DFT results

formula & space group & case & expt. & functional & remark & top zone-centre optical mode [cm-1] \\
\hline
hexagonal AlC2RuTi4 & P-6m2, No. 187 & - & - & DFT-PBEsol & without LO-TO splitting & 640 \\
rhombohedral barium stannate & R-3c, No. 167 & fixed PbSnO3 cell & BaSnO3 (cubic perovskite, Pm-3m): highest zone-centre phonon = 723 cm⁻¹ (single crystal, LO3 mode, flux-grown, far-IR spectroscopy) & DFT-r2SCAN & doubtful: this method may have relaxed the cell to another structure than the given one; without LO-TO splitting & 682 \\